Simulation summary

## MgZnHfO4 (space group Imma)
r2SCAN meta-GGA results
lowest ω_opt(Γ) (< 0 if imaginary): 71.08 cm-1

## cubic lithium copper titanium telluride (LiCu3TiTe4) (space group P-43m, No. 215)
r2SCAN meta-GGA results
lowest ω_opt(Γ) (< 0 if imaginary): 59.90 cm-1

## cubic CaSiO3 perovskite (space group Pm-3m), +4.5% biaxial strain in the (110) plane
r2SCAN+D3(BJ) results
lowest ω_opt(Γ) (< 0 if imaginary): 147.4 cm-1
mean electronic dielectric constant ε_∞: 3.600
directionally averaged long-wavelength refractive index: 1.897
experiment: unstrained CaSiO3 (wollastonite, P-1): refractive index = 1.61 (average index)

## cubic Y-Sc-Pd compound YScPd2 (space group Fm-3m, No. 225)
r2SCAN meta-GGA results
lowest ω_opt(Γ) (< 0 if imaginary): 67.36 cm-1
electronic mean free path at T = 300 K: 6.896 nm

## trigonal ordered GeS1.5Te0.5 (space group P3m1, No. 156)
rVV10 results
lowest ω_opt(Γ) (< 0 if imaginary): 20.90 cm-1

## tetragonal Sc-Ni-Zn compound Sc3Ni2Zn (space group P4/mmm, No. 123), -2.4% (100) biaxial strain
HSE06 hybrid DFT results
lowest ω_opt(Γ) (< 0 if imaginary): 86.55 cm-1

## HfTa3C4 (space group Cmmm)
HSE06 hybrid DFT results
lowest ω_opt(Γ) (< 0 if imaginary): 89.15 cm-1

## rhombohedral La-Cd-Ga compound La4Cd3Ga (space group R-3m, No. 166)
DFT (PBEsol) results
lowest ω_opt(Γ) (< 0 if imaginary): 47.48 cm-1